Calculated properties

- YPt2Al (space group P63/mmc), (10-12) surface: DFT (r2SCAN) E_surf 1.5 J/m2
- AuIn2PSe2 (space group #119): r2SCAN+rVV10 E_f -0.3 eV/atom
- (211) PbSn3 surface (space group #115): DFT (r2SCAN) E_surf 0.6 J/m2
- (201) CsSrP surface (space group #62): DFT (r2SCAN) E_surf 0.4 J/m2
- Er4SiTe3 (space group Cmmm), (201) surface: DFT (r2SCAN) (remark: on (201), N next to Er, H to Er and Si) dissociation barrier of adsorbed NH3 (r2SCAN) 1.02 eV, DFT-r2SCAN energy of side-by-side NH3 dissociation products -0.83 eV, r2SCAN transition-state energy for NH3 dissociation -0.077 eV
- HgZn3Te4 (space group #121): r2SCAN+rVV10 volume 30 Å³/atom
- L12 MnNi3 (space group Pm-3m), (111) surface: DFT (r2SCAN) work function Φ 4.7 eV
- (120) NaAg7Cd16Ga8S32 surface (space group #8): DFT (r2SCAN) E_surf 0.5 J/m2
- RbNbN2 (space group Pbca), (102) surface: DFT (r2SCAN) VBM depth below vacuum 2.6 eV
- lorandite (TlAsS2): r2SCAN+rVV10 E_f -0.3 eV/atom
- (0001) Sc2C surface (space group #164): r2SCAN+rVV10 work function Φ 3.8 eV
- Zr4SiC2 (space group Cmcm), (130) surface: r2SCAN+rVV10 work function Φ 3.9 eV
- (010) Bi3AlO6 surface (space group #36): band alignment in G0W0 (on r2SCAN's bands) (remark: the crystal distorts in a learned potential) ionization energy (G0W0) 7.11 eV, E_vac − E_CBM (G_0W_0) 3.33 eV
- Fe3Pd5 (space group Cmmm): DFT (r2SCAN) largest local moment 3.44 Bohr magnetons, Js 1.20 T, absolute spin polarisation at the Fermi level 56 %, min(E_non-FM) − EFM 24 meV per magnetic atom
- RhGeTe4 (space group P2/m): r2SCAN+rVV10, with faces that a learned potential relaxed and DFT didn't E_f (5 nm NP, from slabs relaxed by MLIP, not DFT) -0.136 eV/atom
- Ba2GeTe2Se2 (space group #11): DFT (r2SCAN) magnetization M 0.0 μB/atom
- Y10Pb3Sn3 (space group #189): DFT (r2SCAN) bulk elastic modulus 64 GPa
- CaLaFeMoO6 (space group Pc): r2SCAN+U rigidity modulus 76 GPa, Young's modulus (Y) 201 GPa
- CaY (space group R-3m): r2SCAN+rVV10 (remark: the magnetic order is undecided) magnetization M 0.3 μB/atom
- AgAlSnSe4 (space group #82): HSE06+D3 magnetization M 0.0 μB/atom
- BaAg2 (space group P6/mmm), (10-12) surface: DFT (r2SCAN) work function Φ 2.7 eV
- langasite-type Ca3Ga3TaSi2O14: r2SCAN, of the electrons alone, at long wavelengths birefringence magnitude 0.069, index of refraction (n) 1.811
- MgCN2 (space group #122): r2SCAN+rVV10 E_f -0.7 eV/atom; vs measured: MgCN2 (R-3m): formation enthalpy -61 kcal/mol (298 K)
- (001) tetragonal YC2 surface (space group #139): DFT (r2SCAN) E_surf 1.2 J/m2
- Bi2O2(SO4) (space group #15), (10-1)-oriented surface: HSE06, as a correction to r2SCAN+rVV10 (remark: about 0.9 eV more on a face of like energy) HSE06-calculated ionization energy (IE) 6.49 eV, electron affinity χ calculated with HSE06 2.45 eV
- Li5Ni3Mn2O10 (space group P1): r2SCAN+U E_f -1.9 eV/atom
- Hf9Mo4Si (space group P63/mmc): DFT (r2SCAN) ρ 12.00 g cm⁻³, energy relative to competing phases 9 meV atom⁻¹, cohesive energy per atom 6.26 eV/atom, D(EF) 0.60 per eV per atom
- wurtzite-derived Mg2SbN3 (space group Cmc21): DFT (r2SCAN) volume 14 Å³/atom
- MgMoN2 (space group P63/mmc): DFT (r2SCAN) (remark: or more) heaviest principal electron mass 50 mₑ
- K2AuAs (space group #63): DFT (r2SCAN) magnetization M 0.0 μB/atom
- La7Ga16ZrO36 (space group P1): hybrid DFT (HSE06) calculated band gap 1.1 eV
- Hf3Bi2Sb (space group Cmcm): r2SCAN+rVV10 rigidity modulus 61 GPa, Young's modulus (Y) 154 GPa